Simulation summary

* substrate-free brookite-type TiO2 film ((100) orientation, 6 cation layers), planes indexed in a 9.2 × 5.4 × 5.1 Å lattice, strained by -2% along both in-plane axes, bare surfaces: PBEsol on r2SCAN+rVV10 geometries (remark: not checked against measurements; these methods wrongly put other TiO2 phases below rutile) energy relative to the bulk rutile (P42/mnm) phase without strain 300.8 meV per cation, energy of the equally strained crystal that it was cut from relative to the bulk rutile (P42/mnm) phase without strain -21.5 meV per cation